DFT results

According to r2SCAN, polar orthorhombic (Pca21) HfO2 with Ba on 6.25% of the cation sites and Mo on 6.25% of the cation sites (stress-free, one quasi-random Hf28Ba2Mo2O64 cell, single domain, axis 1 the long one and 3 along the polarization as counted from fluorite) (remark: not checked against measurements) has a piezoelectric coefficient e33 of -2.60 C m⁻², a piezoelectric coefficient e31 of -4.17 C m⁻², a piezoelectric coefficient e32 of -2.10 C m⁻², a piezoelectric coefficient e15 of -0.57 C m⁻² and a piezoelectric coefficient e24 of 0.78 C m⁻². According to r2SCAN, substitutional H on an O site (H_O) in low-density amorphous InGaZnO4 (5.24 g/cm³) (Ga–H configuration (1.55 Å), 2.69 Å between H and the closest O, charge state q = 0) (remark: a learned potential made the glass) has a q_Bader(H) of -0.40 e. According to LAK, TiRuGe [Ima2] (r²SCAN geometry, c < a < b setting) has a ballistic-limit conductance per cross-sectional area, current crossing the (001) plane of 0.130 ×10¹⁵ S/m², a ballistic-limit conductance per cross-sectional area, current crossing the (100) plane of 0.235 ×10¹⁵ S/m², a ballistic-limit conductance per cross-sectional area, current crossing the (010) plane of 0.0951 ×10¹⁵ S/m², a ballistic-limit conductance per cross-sectional area, current crossing the (110) plane of 0.216 ×10¹⁵ S/m², a ballistic-limit conductance per cross-sectional area, current crossing the (101) plane of 0.192 ×10¹⁵ S/m² and a ballistic-limit conductance per cross-sectional area, current crossing the (011) plane of 0.130 ×10¹⁵ S/m². According to PBE0-D3(BJ)//ωB97X-D3(BJ), the metathesis reaction TiBr4 + BH3 → TiHBr3 + BH2Br in the gas phase (remark: not checked against measurements) has an enthalpy of reaction at 298 K of 85.4 kJ/mol.